r2SCAN+rVV10 gives Ti(OiPr)4 adsorbed on bare α-Al2O3(0001) (undissociated, 0.73 molecules/nm²) a d_min(Ti_ads-O_surf) of 2.16 Å, a d_min(O_ads-Al_surf) of 1.79 Å, a maximum change in Ti–O bond length upon adsorption of 0.296 Å, a maximum change in C–O bond length upon adsorption of 0.055 Å and a maximum change in C–H bond length upon adsorption of -0.010 Å.

rev-vdW-DF2 gives TiCl4 adsorbed on Pt(111)-(2×2)-O with 0.25 ML O in fcc hollows (undissociated, 0.94 molecules/nm²) (remark: a bond of the surface opens) a d_min(Ti_ads-O_surf) of 1.72 Å.

vdW-DF2 gives TiF4 adsorbed on Ru(0001), with a quarter layer of O in hcp hollows (2×2) (coverage 0.99 per nm², intact) (remark: a bond of the surface opens) a d_min(Ti_ads-O_surf) of 1.87 Å.

r2SCAN+rVV10 predicts that TiBr4 on Si(100)(2×1) with a single OH and a single H on each dimer, the OH groups aligned on one side of the row (undissociated, 0.85 molecules/nm²) has a d_min(Ti_ads-O_surf) of 2.17 Å, a shortest O-H···Br hydrogen bond length, from surface H to acceptor Br of 2.61 Å and a maximum change in Br–Ti bond length upon adsorption of 0.079 Å.

vdW-DF2 predicts that Ti(NMe2)4 adsorbed on Mo(110), with half a layer of O in threefold hollows (2×1) (undissociated, 0.89 molecules/nm²) (remark: at best metastable, as a reacted form is lower in r2SCAN+rVV10) has a d_min(Ti_ads-O_surf) of 2.04 Å.